Within rev-vdW-DF2, CH<sub>3</sub>Cl on the Ru/Si-terminated CsCl-type RuSi(110) surface is found to have a ΔZPE of adsorption of 0.03 eV, a total net Bader charge summed over the adsorbate atoms of 0.04 e, a change in work function due to adsorption of one adsorbate per 0.97 nm² of -0.81 eV and a highest adsorbate normal-mode frequency (harmonic approximation) of 3086 cm^-1.

BH<sub>2</sub>I adsorbed on the Mo(321) surface was studied in rev-vdW-DF2, where its ΔZPE of adsorption equals 0.01 eV, its total net Bader charge summed over the adsorbate atoms equals -0.82 e, its change in work function due to adsorption of one adsorbate per 1.11 nm² equals -0.11 eV and its highest adsorbate normal-mode frequency (harmonic approximation) equals 2062 cm^-1.

Within rev-vdW-DF2, (CH<sub>3</sub>)<sub>3</sub>CNH<sub>2</sub> surface species on a Mo<sub>5</sub>Si<sub>3</sub>(110) slab with silicon termination is found to have a ΔZPE of adsorption of 0.06 eV, a total net Bader charge summed over the adsorbate atoms of 0.04 e, a change in work function due to adsorption of one adsorbate per 1.01 nm² of -1.00 eV and a highest adsorbate normal-mode frequency (harmonic approximation) of 3322 cm^-1.

CH<sub>3</sub>F surface species on a CoSi<sub>2</sub>(111) slab with silicon termination was studied in rev-vdW-DF2, where its ΔZPE of adsorption equals 0.02 eV, its total net Bader charge summed over the adsorbate atoms equals -0.03 e, its change in work function due to adsorption of one adsorbate per 1.12 nm² equals -0.29 eV and its highest adsorbate normal-mode frequency (harmonic approximation) equals 3039 cm^-1.

Within rev-vdW-DF2, cyclo[C(CH<sub>2</sub>CH<sub>3</sub>)(SiCl<sub>3</sub>)CHCHCHCH] adsorbed on the Ni-terminated (100) surface of δ-Ni<sub>2</sub>Si (lattice axes b < a < c) is found to have a ΔZPE of adsorption of 0 eV, a total net Bader charge summed over the adsorbate atoms of -0.24 e, a change in work function due to adsorption of one adsorbate per 1.57 nm² of -0.07 eV and a highest adsorbate normal-mode frequency (harmonic approximation) of 3085 cm^-1.

Al(CH<sub>3</sub>)Cl<sub>2</sub> adsorbed on the Cu(111) surface was studied in rev-vdW-DF2, where its ΔZPE of adsorption equals 0.01 eV, its total net Bader charge summed over the adsorbate atoms equals 0.02 e, its change in work function due to adsorption of one adsorbate per 0.9 nm² equals 0.09 eV and its highest adsorbate normal-mode frequency (harmonic approximation) equals 3022 cm^-1.

Within rev-vdW-DF2, SiCl<sub>2</sub>I<sub>2</sub> surface species on a TaSi<sub>2</sub>(10-12) slab with silicon termination is found to have a ΔZPE of adsorption of 0.01 eV, a total net Bader charge summed over the adsorbate atoms of -0.07 e, a change in work function due to adsorption of one adsorbate per 1.53 nm² of -0.36 eV and a highest adsorbate normal-mode frequency (harmonic approximation) of 560 cm^-1.

Within rev-vdW-DF2, PtF<sub>3</sub> adspecies on the Si-terminated (011) surface of PtSi (cell axes b < a < c) (remark: some starts fell apart, so it may be short-lived) is found to have a ΔZPE of adsorption of 0.03 eV, a total net Bader charge summed over the adsorbate atoms of -1.60 e, a change in work function due to adsorption of one adsorbate per 1.58 nm² of 0.79 eV and a highest adsorbate normal-mode frequency (harmonic approximation) of 543 cm^-1.

HF adsorbed on the Ir(211) surface was studied in rev-vdW-DF2, where its ΔZPE of adsorption equals 0.03 eV, its total net Bader charge summed over the adsorbate atoms equals -0.05 e, its change in work function due to adsorption of one adsorbate per 1.09 nm² equals 0.17 eV and its highest adsorbate normal-mode frequency (harmonic approximation) equals 3446 cm^-1.

Within rev-vdW-DF2, HI adsorbed on the Ni(111) surface (remark: some starts fell apart, so it may be short-lived) is found to have a ΔZPE of adsorption of 0.02 eV, a total net Bader charge summed over the adsorbate atoms of 0.13 e, a change in work function due to adsorption of one adsorbate per 0.85 nm² of -0.80 eV and a highest adsorbate normal-mode frequency (harmonic approximation) of 1820 cm^-1.

Within rev-vdW-DF2, CH<sub>3</sub>C(CH<sub>2</sub>)CH<sub>3</sub>/MoSi<sub>2</sub>(10-11) (hexagonal phase, Si termination) is found to have a ΔZPE of adsorption of 0.04 eV, a total net Bader charge summed over the adsorbate atoms of -1.12 e, a change in work function due to adsorption of one adsorbate per 1.07 nm² of -0.54 eV and a highest adsorbate normal-mode frequency (harmonic approximation) of 3001 cm^-1.

Within rev-vdW-DF2, atomic Br adsorbed on Si-terminated ZrSi2(021) (axes c < a < b) is found to have a ΔZPE of adsorption of 0.02 eV, a total net Bader charge summed over the adsorbate atoms of -0.60 e, a change in work function due to adsorption of one adsorbate per 0.92 nm² of -0.12 eV and a highest adsorbate normal-mode frequency (harmonic approximation) of 170 cm^-1.

H<sub>2</sub>O adsorbed on the W(110) surface was studied in rev-vdW-DF2, where its ΔZPE of adsorption equals 0.07 eV, its total net Bader charge summed over the adsorbate atoms equals -0.01 e, its change in work function due to adsorption of one adsorbate per 1.14 nm² equals -0.51 eV and its highest adsorbate normal-mode frequency (harmonic approximation) equals 3601 cm^-1.

Within rev-vdW-DF2, C<sub>2</sub>H<sub>6</sub> adsorbed on the Ru(10-15) surface is found to have a ΔZPE of adsorption of -0.02 eV, a total net Bader charge summed over the adsorbate atoms of 0.02 e, a change in work function due to adsorption of one adsorbate per 1.35 nm² of -0.49 eV and a highest adsorbate normal-mode frequency (harmonic approximation) of 3030 cm^-1.

Within rev-vdW-DF2, AlHCl2 adsorbed on Al-terminated Al3Ti(110) is found to have a ΔZPE of adsorption of 0.03 eV, a total net Bader charge summed over the adsorbate atoms of -1.28 e, a change in work function due to adsorption of one adsorbate per 1.4 nm² of 0.31 eV and a highest adsorbate normal-mode frequency (harmonic approximation) of 1290 cm^-1.

Within rev-vdW-DF2, MoBr<sub>3</sub> surface species on a Mo<sub>3</sub>Si(110) slab with silicon termination is found to have a ΔZPE of adsorption of 0.02 eV, a total net Bader charge summed over the adsorbate atoms of -0.78 e, a change in work function due to adsorption of one adsorbate per 1.35 nm² of 0.40 eV and a highest adsorbate normal-mode frequency (harmonic approximation) of 241 cm^-1.

CO<sub>2</sub> surface species on a NbSi<sub>2</sub>(10-12) slab with silicon termination was studied in rev-vdW-DF2 (remark: the surface itself rearranges; some starts fell apart, so it may be short-lived), where its ΔZPE of adsorption equals -0.01 eV, its total net Bader charge summed over the adsorbate atoms equals -1.31 e, its change in work function due to adsorption of one adsorbate per 1.53 nm² equals 0.23 eV and its highest adsorbate normal-mode frequency (harmonic approximation) equals 1730 cm^-1.

Within rev-vdW-DF2, SiFI3 adsorbed on Si/Ti-terminated Ti5Si3(0001) (remark: some starts fell apart, so it may be short-lived) is found to have a ΔZPE of adsorption of -0.02 eV, a total net Bader charge summed over the adsorbate atoms of -0.55 e, a change in work function due to adsorption of one adsorbate per 1.44 nm² of 0.01 eV and a highest adsorbate normal-mode frequency (harmonic approximation) of 795 cm^-1.

Within rev-vdW-DF2, SiI<sub>3</sub>OCH(CH<sub>3</sub>)<sub>2</sub> on Si-terminated C54-TiSi<sub>2</sub>(111) is found to have a ΔZPE of adsorption of 0 eV, a total net Bader charge summed over the adsorbate atoms of -0.05 e, a change in work function due to adsorption of one adsorbate per 1.36 nm² of -0.22 eV and a highest adsorbate normal-mode frequency (harmonic approximation) of 3025 cm^-1.

Within rev-vdW-DF2, CH3 adsorbed on Si-terminated tetragonal WSi2(112) is found to have a ΔZPE of adsorption of 0.16 eV, a total net Bader charge summed over the adsorbate atoms of -0.63 e, a change in work function due to adsorption of one adsorbate per 1.24 nm² of -0.17 eV and a highest adsorbate normal-mode frequency (harmonic approximation) of 3027 cm^-1.

ring-closed CH(SiH<sub>3</sub>)CHCHCHCH adsorbed on the silicon-terminated (111) face of NiSi<sub>2</sub> was studied in rev-vdW-DF2, where its ΔZPE of adsorption equals 0.02 eV, its total net Bader charge summed over the adsorbate atoms equals -0.95 e, its change in work function due to adsorption of one adsorbate per 1.15 nm² equals -0.32 eV and its highest adsorbate normal-mode frequency (harmonic approximation) equals 3101 cm^-1.

AlH<sub>2</sub>I(ads) on Al-terminated CuAl<sub>2</sub>(001), θ phase was studied in rev-vdW-DF2, where its ΔZPE of adsorption equals 0.05 eV, its total net Bader charge summed over the adsorbate atoms equals -0.91 e, its change in work function due to adsorption of one adsorbate per 1.46 nm² equals 0.19 eV and its highest adsorbate normal-mode frequency (harmonic approximation) equals 1282 cm^-1.

AlBrCl<sub>2</sub> surface species on an Al<sub>3</sub>Ta(110) slab with aluminum termination was studied in rev-vdW-DF2, where its ΔZPE of adsorption equals 0.01 eV, its total net Bader charge summed over the adsorbate atoms equals -1.01 e, its change in work function due to adsorption of one adsorbate per 1.4 nm² equals 0.54 eV and its highest adsorbate normal-mode frequency (harmonic approximation) equals 363 cm^-1.

CH<sub>2</sub>CCH<sub>2</sub> adsorbed on RhAl(110) exposing both Al and Rh atoms was studied in rev-vdW-DF2, where its ΔZPE of adsorption equals 0.07 eV, its total net Bader charge summed over the adsorbate atoms equals -0.86 e, its change in work function due to adsorption of one adsorbate per 1.01 nm² equals -0.26 eV and its highest adsorbate normal-mode frequency (harmonic approximation) equals 3028 cm^-1.

Within rev-vdW-DF2, BF<sub>3</sub> adsorbed on the Rh(111) surface is found to have a ΔZPE of adsorption of 0.01 eV, a total net Bader charge summed over the adsorbate atoms of -0.07 e, a change in work function due to adsorption of one adsorbate per 1.01 nm² of -0.04 eV and a highest adsorbate normal-mode frequency (harmonic approximation) of 1383 cm^-1.

ScCp2Cl adsorbed on Al/Sc-terminated Al3Sc(111) was studied in rev-vdW-DF2, where its ΔZPE of adsorption equals 0.01 eV, its total net Bader charge summed over the adsorbate atoms equals -0.22 e, its change in work function due to adsorption of one adsorbate per 2.03 nm² equals -0.32 eV and its highest adsorbate normal-mode frequency (harmonic approximation) equals 3153 cm^-1.

SiH3N(C(CH3)(NCH(CH3)2))(CH(CH3)2) adsorbed on Co(0001) was studied in rev-vdW-DF2 (remark: some starts fell apart, so it may be short-lived), where its ΔZPE of adsorption equals -0.04 eV, its total net Bader charge summed over the adsorbate atoms equals -0.04 e, its change in work function due to adsorption of one adsorbate per 1.33 nm² equals -0.81 eV and its highest adsorbate normal-mode frequency (harmonic approximation) equals 3041 cm^-1.

HI adspecies on the Si-terminated (011) surface of IrSi (cell axes b < a < c) was studied in rev-vdW-DF2 (remark: some starts fell apart, so it may be short-lived), where its ΔZPE of adsorption equals 0.03 eV, its total net Bader charge summed over the adsorbate atoms equals 0.08 e, its change in work function due to adsorption of one adsorbate per 1.57 nm² equals -0.24 eV and its highest adsorbate normal-mode frequency (harmonic approximation) equals 1961 cm^-1.

Within rev-vdW-DF2, CO adsorbed on CoAl(110) exposing both Al and Co atoms is found to have a ΔZPE of adsorption of 0.08 eV, a total net Bader charge summed over the adsorbate atoms of -0.33 e, a change in work function due to adsorption of one adsorbate per 0.91 nm² of 0.23 eV and a highest adsorbate normal-mode frequency (harmonic approximation) of 1956 cm^-1.

adsorbed I atom on CoSi(100) with mixed Co–Si termination was studied in rev-vdW-DF2, where its ΔZPE of adsorption equals 0.01 eV, its total net Bader charge summed over the adsorbate atoms equals -0.29 e, its change in work function due to adsorption of one adsorbate per 1.17 nm² equals 0.13 eV and its highest adsorbate normal-mode frequency (harmonic approximation) equals 117 cm^-1.

Within rev-vdW-DF2, an Al(C<sub>2</sub>H<sub>5</sub>)<sub>2</sub>I adsorbate on γ-phase TiAl(110) with Al termination (remark: some starts fell apart, so it may be short-lived) is found to have a ΔZPE of adsorption of -0.01 eV, a total net Bader charge summed over the adsorbate atoms of -0.97 e, a change in work function due to adsorption of one adsorbate per 1.37 nm² of 0.07 eV and a highest adsorbate normal-mode frequency (harmonic approximation) of 3016 cm^-1.

Ru(Me-amd)2(CO)2 adsorbed on Al-terminated RuAl(100) (Me-amd: N,N'-dimethylacetamidinate) was studied in rev-vdW-DF2, where its ΔZPE of adsorption equals -0.02 eV, its total net Bader charge summed over the adsorbate atoms equals -2.20 e, its change in work function due to adsorption of one adsorbate per 1.61 nm² equals -0.57 eV and its highest adsorbate normal-mode frequency (harmonic approximation) equals 3057 cm^-1.